Simulation summary

Within r2SCAN+rVV10, a single Cu adatom on one layer of pseudomorphic Pd on Cu(111) (remark: the adatom is metastable, as it's lower once it enters or rearranges the surface; the adatom is partly embedded, or the surface buckles under it; the added element's arrangement is assumed) is found to have an energy change on exchange with a surface atom of -0.263 eV.